Simulation summary

Calculations on TiNbVW (F4̄3m, cubic) ((001) plane strained biaxially by -1.5%) with WC yield an electronic DOS in a window of about ±0.2 eV centered on the Fermi energy of 1.648 states/eV per atom and a mean magnitude of the group velocity on the Fermi surface of 3.846 10⁵ m/s.
With HSE06, we obtain for SrLa₂Ga₃ (P4/mmm, tetragonal) an electronic DOS in a window of about ±0.2 eV centered on the Fermi energy of 0.417 states/eV per atom, a shear modulus (VRH average) of 29.42 GPa, a Young's modulus E in the Hill approximation of 72.62 GPa, an elastic stiffness c11 of 69.92 GPa, an elastic stiffness c12 of 38.55 GPa and an elastic stiffness c13 of 28.92 GPa.
With r2SCAN+SOC, we obtain for RuRhPtAl₃ (Amm2, orthorhombic) ((001) plane strained biaxially by +1.5%) an electronic DOS in a window of about ±0.2 eV centered on the Fermi energy of 0.215 states/eV per atom.
With r2SCAN+SOC, we obtain for LaAuGa₆ (P4/mmm, tetragonal) an electronic DOS in a window of about ±0.2 eV centered on the Fermi energy of 0.255 states/eV per atom.